compound, system, method, remark, ΔHr at 298 K [eV]
reaction Ru(C6H6)(tmm)(g) + 11/2 O2(g) → Ru(s) + C6H6(g) + 4 CO2(g) + 3 H2O(g), tmm: trimethylenemethane, ωB97M(2) with measured sublimation enthalpies, the same calculation in ωB97M-V missed its lab check, -25.12
the reaction MoOF4(g) + 3 CO(g) → Mo(s) + 2 CF2O(g) + CO2(g), -, CCSD(T) with measured sublimation enthalpies, -, 0.29